Computed values

formula	symmetry	case	theory	remark	a_iso(⁷³Ge) [MHz]	⁷³Ge dipolar hyperfine constant T (A∥ = a_iso + 2T) [MHz]
zinc-blende SiGe	-	H_i-C_Si, an ordered alloy, charge 0, spin 1/2, about C3v symmetry, nucleus: Ge with 4 Si at 2.39 to 2.40 Å, 7.54 Å from the atom with the most spin, mean of 3 alike	PBEsol on HSE06 geometries	the isotropic part lacks core polarization	-3.27	-0.36
diamond-cubic Ge	Fd-3m	vacancy of Ge, at the measured lattice, charge -3, spin 1/2, about C1 symmetry, nucleus: Ge with 4 Ge at 2.46 to 2.52 Å, 5.63 Å from the atom with the most spin	r²SCAN on HSE06 geometries	probably depends on the cell's size; sensitive to the k-mesh; the isotropic part lacks core polarization	-7.71	-1.02
α-quartz GeO2	#152	V_O-V_O, charge +1, spin 1/2, about C1 symmetry, nucleus: Ge with 2 O at 1.78 Å and 1 Ge at 2.56 Å, with the most spin	HSE06	this charge is never the stable one; the isotropic part lacks core polarization	-392	-21.7